Simulation summary

| Formula | Space group | Theory | Mean nearest-neighbour (NN) distance of oxygen for a coordination number of 6 [angstrom] | Mean nearest-neighbour (NN) distance of sulfur for a coordination number of 6 [angstrom] |
|---|---|---|---|---|
| Ra4S3O | C2/m | r2SCAN | 3.031 | 3.240 |
| Sc6N3SO2 | C2/m | r2SCAN | 2.343 | 2.466 |